Compound, Case, Method, Remark, C_Q(²H) [MHz], η_Q
amorphous InGaZnO4, "H atom (neighbours Zn at 1.74 Å (which has 3 O), In at 1.89 Å (4 O); nearest O at 2.75 and 2.80 Å) at an O vacancy holding two H (charge +2; as one H on metal and a hydroxyl; the missing O was bonded to 2 In, 1 Ga and 1 Zn; nearest metals In at 2.0 Å, Zn at 2.1 Å, Ga at 2.3 Å, In at 2.8 Å and Zn at 3.2 Å)", LAK on r2SCAN geometries, "such values missed their lab check, which had only other elements; a learned potential made the glass", 0.049, 0.49